r²SCAN predicts that Nb10SnPb [C2/m] has an avg. distance from Sn to its 14 NNs of 3.102 Å and an avg. distance from Pb to its 14 NNs of 3.111 Å.